Calculated properties

CaFe₂Si₂ (space group I4/mmm, tetragonal), +1% uniaxial strain along [100] by r2SCAN (remark: without LO-TO splitting) -> highest optical phonon frequency at Γ 367 cm^-1
Mg2Hg3SeTe4 (space group R3m), on the lattice of Mg2Hg3STe4 by PBEsol (remark: without LO-TO splitting) -> highest optical phonon frequency at Γ 268 cm^-1
B₂V (space group P6₃/mmc, hexagonal) by PBEsol (remark: without LO-TO splitting) -> highest optical phonon frequency at Γ 1013 cm^-1
MnMo₂Pt₄V (space group Cmmm, orthorhombic), on the lattice of Ta2MnVPt4 by r2SCAN (remark: doubtful; without LO-TO splitting) -> highest optical phonon frequency at Γ 255 cm^-1
AgCuF₆ (space group R-3, rhombohedral), +1.2% biaxial strain in the (11-20) plane by r2SCAN (remark: without LO-TO splitting) -> highest optical phonon frequency at Γ 511 cm^-1
beta-O₃Te, at 6 GPa by PET-OMAD-S (machine-learned potential) (remark: without LO-TO splitting) -> highest optical phonon frequency at Γ 762 cm^-1
As₅Ga₄In (space group R3m, rhombohedral) by PBEsol (remark: without LO-TO splitting) -> highest optical phonon frequency at Γ 268 cm^-1
BaGeIr (space group P4/nmm, tetragonal) by PBEsol (remark: without LO-TO splitting) -> highest optical phonon frequency at Γ 239 cm^-1